transition-state theory on optB88-vdW//r2SCAN+rVV10 predicts that the reaction OH* + APTES → C9H22NO3Si* + H2O (APTES = (3-aminopropyl)triethoxysilane) on amorphous SiO2 with 4.1 OH per nm² (1.45 nm² cell, gas at 10 Pa) (remark: r2SCAN+rVV10 missed its lab check on sticking probabilities; a lower path may exist; one patch of a glass that a learned potential made; the slab has a lower form; with estimated vibrations) has a log10 of the net rate per site in s⁻¹ at 150 °C, ignoring competing reactions of -6.2, a log10 of the net rate per site in s⁻¹ at 250 °C, ignoring competing reactions of -2.6, a log10 of the net rate per site in s⁻¹ at 350 °C, ignoring competing reactions of -1.9 and a log10 of the net rate per site in s⁻¹ at 450 °C, ignoring competing reactions of -2.3.